Computed values

Formula, Symmetry, Method, Density [g/cm³], Energy above competing phases [meV/atom], Cohesive energy [eV/atom], States at Fermi level [per eV per atom]
Mo4TcSi3, I4/mcm, DFT (r2SCAN), 8.37, 14, 5.75, 0.74